- Sc5AuAl4 (space group P4/mmm), neutral Sc vacancy (site 2 of 3), 40-atom cell, from the pure elements: r²SCAN ΔE$_f$ 1.24 eV
- In$_{12}$GaSn$_3$ (space group No. 123), neutral In-site vacancy (site 5 of 5), 32-atom cell, chemical potentials of the pure elements: mBEEF (remark: doubtful: it includes the strain energy of another functional's geometry) ΔE$_f$ 0.09 eV
- V2CrMn (space group Fm-3m), neutral V vacancy, 32-atom cell, from the pure elements: GGA-PBEsol ΔE$_f$ 4.47 eV
- Rb$_5$NaO$_2$Te (space group No. 123), neutral Te-site vacancy, 36-atom cell, chemical potentials of the pure elements: AM05 (remark: doubtful: it includes the strain energy of another functional's geometry) ΔE$_f$ 3.29 eV
- Al$_5$P$_2$Sb$_3$ (space group No. 119), neutral Al-on-Sb antisite defect (site 2 of 2), 50-atom cell, chemical potentials of the pure elements: PBEsol+D3(BJ) (remark: doubtful: it includes the strain energy of another functional's geometry) ΔE$_f$ 2.82 eV
- Cs$_3$CdCl$_5$ (space group No. 140), neutral Cd-site vacancy, 36-atom cell, chemical potentials of the pure elements: r²SCAN ΔE$_f$ 5.39 eV
- Pt$_9$Zn$_2$In (space group No. 123), neutral Zn-site vacancy, 24-atom cell, chemical potentials of the pure elements: optPBE-vdW (remark: doubtful: it includes the strain energy of another functional's geometry) ΔE$_f$ 1.81 eV
- Ir$_5$In$_2$Sn$_5$ (space group No. 107), neutral In-on-Ir antisite defect (9-fold site), 36-atom cell, chemical potentials of the pure elements: PET-OMat-S (machine-learned potential) ΔE$_f$ 2.28 eV
- Ga3Al3PAs5 (space group P1), neutral Ga-on-Al antisite (site 2 of 3), 24-atom cell, from the pure elements: DFT-LDA (remark: doubtful: it includes the strain energy of another functional's geometry) ΔE$_f$ 0.35 eV
- TiAl$_6$ (space group No. 12), neutral Al-site vacancy (next to 10 Al and 2 Ti), Ti-rich limit, 56-atom supercell: PET-OMAD-S (machine-learned potential) ΔE$_f$ 1.32 eV
- Ca$_2$Zn$_4$Ga$_3$Si (space group No. 115), neutral Ca-site vacancy, 30-atom cell, chemical potentials of the pure elements: BEEF-vdW (remark: doubtful: it includes the strain energy of another functional's geometry) ΔE$_f$ 2.72 eV
- LiAcSbH (space group No. 156), neutral native Li interstitial, 32-atom cell, chemical potentials of the pure elements: HSE (remark: doubtful: it includes the strain energy of another functional's geometry) ΔE$_f$ 1.76 eV